DFT results

Task: estimate the optB88-vdW result for ZrHfSi2O8 (space group I-4m2) (+1.5% biaxial strain in the (001) plane).
Answer: energy relative to the unstrained cell 5.691 meV/atom and mean in-plane stress, positive in tension 5.380 GPa

Q: What does TPSS give for monoclinic Na2CO3 (+2% biaxial strain in the (010) plane)?
A: The calculated band gap is 4.48 eV.

Task: estimate the PET-OMAD-S+D3(BJ) (machine-learned potential) result for Bi4Te2Se (space group R-3m) (-0.8% uniaxial strain along [1-100]).
Answer: energy relative to the unstrained cell 0.121 meV/atom and uniaxial stress, positive in tension -0.147 GPa

Q: What does r²SCAN give for V2LiO2F3 (space group Cc)?
A: The largest spin moment on one atom is 1.970 μB.

Task: estimate the PET-OMAD-S (machine-learned potential) result for ZrTi3O8 (space group P2/m).
Answer: volume 10.9 Å³/atom

Task: estimate the MACE-MPA-0 (machine-learned potential) result for AlGa3As4 (space group Amm2) (+6.75% shear strain between [100] and [010]).
Answer: lowest optical phonon at the zone centre (negative if imaginary) 59.83 cm⁻¹

Q: What does rev-vdW-DF2 give for Sn3SeO6 (space group P-1) (+1.6% biaxial strain in the (001) plane)?
A: The calculated smallest direct gap is 1.773 eV.

Q: What does PBEsol give for CaLa2TiO6 (space group P21/c) (-0.75% uniaxial strain along [010])?
A: The longest distance from La to its first shell of neighbours is 2.941 Å and the mean transverse strain is 0.254 %.

Q: What does revPBE give for MoZrC2 (space group P4/mmm)?
A: The volume is 11.7 Å³/atom.

Task: estimate the BLYP result for NiAs-type CrTe (space group P6_3/mmc).
Answer: net moment 1.65 μB/atom
Experiment gives it a saturation moment per atom of 1.25 μB (0 K).

Q: What does PET-OMat-S (machine-learned potential) give for Co3Ti3GeSi2 (space group P-6) (+2.4% uniaxial strain along [1-100], other dimensions held)?
A: The energy relative to the unstrained cell is 6.015 meV/atom and the uniaxial stress, positive in tension is 5.974 GPa.

Q: What does PBE give for Hf2N2O (space group Cmc2_1)?
A: The energy of formation is -2.08 eV/atom.

Task: estimate the PBE+D3 result for HgCd2S3 (space group P63mc).
Answer: energy of formation -0.71 eV/atom

Q: What does PBEsol give for NiTiGeSi (space group Pm) (-0.8% biaxial strain in the (001) plane)?
A: The longest distance from Ti to its first shell of neighbours is 3.207 Å and the strain normal to the (001) plane is 0.800 %.

Q: What does PBE give for InCoRuTa (space group P4mm) (on the lattice of TaRuCoAl)?
A: The density of states within about 0.2 eV of the Fermi level is 0.475 states/eV per atom, the mean Fermi velocity is 2.640 10⁵ m/s, the Drude plasma energy (mean over directions) is 3.292 eV, the Drude plasma energy (in the basal plane) is 3.938 eV, the resistivity times mean free path, ρλ (mean over directions) is 16.31 10⁻¹⁶ Ω m² and the resistivity times mean free path, ρλ (in the basal plane) is 11.29 10⁻¹⁶ Ω m².

Q: What does PBEsol give for AgLiCl2 (space group P4/mmm)?
A: The energy of formation is -1.13 eV/atom.

Q: What does PET-OMAD-S (machine-learned potential) give for Ti2TaZrSi4 (space group Pmmm)?
A: The lowest optical phonon at the zone centre (negative if imaginary) is -61.33 cm⁻¹.

Task: estimate the AM05 result for Cu2AgBr3 (space group Cmcm) (remark: doubtful: it relaxed to a cell whose proportions differ from the given one's by over 8%; without LO-TO splitting).
Answer: top optical phonon 245 cm-1

Q: What does PBEsol give for HFeO2 (space group P-1) (at 2 GPa) (remark: doubtful)?
A: The mean electron mass is 4.72 m_e.

Q: What does GFN1-xTB (tight binding) give for In2PAs (space group P-4m2) (-1% biaxial strain in the (110) plane) (remark: without LO-TO splitting)?
A: The top optical phonon is 333 cm-1.

Q: What does SevenNet-0 (machine-learned potential) give for NiSc3C4 (space group Immm)?
A: The volume is 11.2 Å³/atom.

Task: estimate the MS2 result for YSc2In3N6 (space group C2/m) (remark: doubtful: it includes the strain energy of another functional's geometry).
Answer: energy of formation -0.85 eV/atom

Q: What does HSE03 give for wurtzite MgTe (space group P63mc)?
A: The calculated band gap is 3.08 eV.
Experiment gives it a band gap of 3.49 eV (β, wurtzite, direct).

Q: What does PBEsol give for CaB3C3 (space group R3m) (on the lattice of CeB3C3)?
A: The density of states within about 0.2 eV of the Fermi level is 0.229 states/eV per atom.

Q: What does PBE give for LuCsF4 (space group R-3m) (remark: doubtful; without LO-TO splitting)?
A: The top optical phonon is 459 cm-1.

Q: What does PBEsol give for Ta2CaSrO6 (space group I-42m) (at 12 GPa)?
A: The lattice constant a is 5.466 Å, the lattice constant c is 7.966 Å, the density is 8.171 g/cm³, the mean distance to the nearest neighbour is 2.086 Å and the mean distance from the Ta site to its 6 nearest neighbours is 1.987 Å.

Q: What does PBE give for ZnMg3O4 (space group P4/mmm)?
A: The density is 4.308 g/cm³, the mean distance to the nearest neighbour is 2.124 Å, the lattice constant a is 3.022 Å, the lattice constant c is 8.538 Å and the shortest distance from Zn to another atom is 2.137 Å.

Task: estimate the PET-OMat-S (machine-learned potential) result for RhP4 (space group Immm) (remark: doubtful: it includes the strain energy of another functional's geometry).
Answer: energy of formation 0.06 eV/atom

Q: What does PBE give for Na2Li2Ta3NbO12 (space group R3)?
A: The calculated smallest direct gap is 3.275 eV.

Task: estimate the WC result for MoHfN2 (space group P4/mmm).
Answer: density of states within about 0.2 eV of the Fermi level 0.612 states/eV per atom and mean Fermi velocity 4.998 10⁵ m/s

Q: What does PBEsol give for Ni2PtFe (space group Pmma) (+3% biaxial strain in the (100) plane)?
A: The density of states within about 0.2 eV of the Fermi level is 0.816 states/eV per atom, the spin polarisation near the Fermi level is -56.76 %, the largest spin moment on one atom is 3.014 μB and the mean in-plane stress, positive in tension is 11.68 GPa.

Task: estimate the LAK result for Mo3TiN2 (space group Imm2).
Answer: density of states within about 0.2 eV of the Fermi level 0.340 states/eV per atom